{"formula": "InAl3Zn2O8", "sg": "R-3m", "xc": "r2SCAN+D4", "harmonic average of the effective mass of holes over crystal directions [m₀]": 1.767, "highest Γ-point phonon frequency of the simulation cell [cm^-1]": 722.9, "mixing energy relative to ZnAl2O4 and ZnIn2O4 in the Fd-3m structure [meV atom⁻¹]": 51.88}